Calculated properties

With DFT-r2SCAN, we obtain for an O atom (neighbours Ga at 1.87 Å (which has 4 O), Ga at 1.88 Å (4 O), In at 2.13 Å (4 O)) in InGaZnO4 quenched into the amorphous state at 270 K ps⁻¹ (quenched sample no. 1, free of defects) (remark: not checked against measurements; a learned potential made the glass) an initial-state chemical shift of the O 1s binding energy from its mean in the defect-free film of 0.64 eV.